PBEsol predicts that ZrFeH3 (space group Cmcm, orthorhombic) has a formation energy of -0.46 eV per atom. r²SCAN+rVV10 gives SrIBr (space group P3m1, trigonal) a formation energy of -2.14 eV per atom. r2SCAN gives Cs3Au2I (space group Cmmm) a formation energy of -0.82 eV per atom. r2SCAN gives PtAl2Te4 (space group I4/m) a formation energy of -0.45 eV per atom. r2SCAN gives InSb (space group C2/m, monoclinic) a formation energy of -0.04 eV per atom. Experiment gives InSb (cubic, F-43m) a formation enthalpy of -30.5 kJ/mol (298 K). r2SCAN predicts that Mn2Ge (space group I4/mmm, tetragonal) has a formation energy of -0.16 eV per atom. r2SCAN predicts that MnNiSb (space group R-3m, rhombohedral) has a formation energy of -0.30 eV per atom. r²SCAN+U gives Ca2CoGaO5 (space group P1) a formation energy of -2.43 eV per atom. r2SCAN predicts that KCuTe (space group P4/nmm, tetragonal) has a formation energy of -0.63 eV per atom. r²SCAN+U predicts that FeGaF6 (space group R-3, rhombohedral) has a formation energy of -2.77 eV per atom. r²SCAN+rVV10 gives NaBeN (space group R-3m, rhombohedral) a formation energy of -0.58 eV per atom. r2SCAN predicts that LiLaCu2P2 (space group P-3m1, trigonal) has a formation energy of -0.92 eV per atom. r2SCAN predicts that GdPdPt4 (space group F-43m, cubic) has a formation energy of -0.74 eV per atom. r2SCAN predicts that Nb2N3 (space group Pnma, orthorhombic) has a formation energy of -1.07 eV per atom. r²SCAN+rVV10 predicts that MnGaGe (space group P4/nmm) has a formation energy of -0.13 eV per atom. r2SCAN gives Fe4BP (space group Pmn21) a formation energy of -0.24 eV per atom. r2SCAN gives ScCoSn (space group Cm, monoclinic) a formation energy of -0.25 eV per atom. r2SCAN gives ScMnC2 (space group P4/nmm, tetragonal) a formation energy of -0.28 eV per atom. r²SCAN+U predicts that Li10Fe9O19 (space group P-1, triclinic) has a formation energy of -1.89 eV per atom. r2SCAN predicts that Cu5F14 (space group P-1, triclinic) has a formation energy of -1.67 eV per atom. PBE gives MnSe (space group P4/nmm, tetragonal) a formation energy of -0.40 eV per atom. Experiment gives MnSe (α, Fm-3m) a formation enthalpy of -174.2 kJ/mol (298.15 K, weighted average of high-temperature measurements, vapour pressure and emf). PBE gives AgAuF8 (space group C2/c, monoclinic) a formation energy of -0.91 eV per atom. r²SCANh gives Ba2CuO2Cl (space group R-3m, rhombohedral) a formation energy of -2.38 eV per atom. r²SCAN+rVV10 predicts that LiAlC (space group P4/nmm, tetragonal) has a formation energy of -0.18 eV per atom.